crystal  symmetry  theory  remark  calculated band gap [eV]  experiment
LiYTe₂ (lithium yttrium telluride)  R3̄m, rhombohedral  r²SCAN+rVV10  -  1.26  -
Mo₃Ru₂B₂C₂  R3m, rhombohedral  r²SCAN  -  0.00  -
wurtzite MgTe  -  HSE  -  3.30  band gap = 3.49 eV (β, wurtzite, direct)
La₂SbS₅Br  Pnma, orthorhombic  HSE  -  2.07  -
VFe₂As (vanadium iron arsenide)  I4/mmm, tetragonal  GGA-PBE  -  0.00  -
LuBO₃  P2₁, monoclinic  r²SCANh  -  6.59  -
Tb₆OsIr intermetallic  P2₁/m, monoclinic  GGA-PBEsol  4f levels left out  0.00  -
Rb2Pt3Se4  P6/mmm  HSEsol  -  2.40  -